{"formula": "PtPdSe4", "sg": "P21/c", "case": "(010) surface, 8.9 Å film", "xc": "HSE06@PBE", "computed band gap [eV]": 0.87}
{"formula": "FeTi2S2Se2 (010) surface", "sg": "C2/m", "case": "8.4 Å thick layer", "xc": "PET-OMat-S (machine-learned potential)", "surface energy [J/m²]": 0.55}
{"formula": "HfZr2N3 (001) surface", "sg": "I4/mmm", "case": "20.6 Å thick layer", "xc": "GGA-PBE", "surface energy [J/m²]": 1.44}
{"formula": "GaAl2 (001) surface", "sg": "C2/c", "case": "11.5 Å thick layer", "xc": "GGA-PBEsol", "mean distance to the nearest neighbour [Å]": 2.850, "distance between the film's outermost nuclei [Å]": 9.666, "shortest distance between two atoms [Å]": 2.834}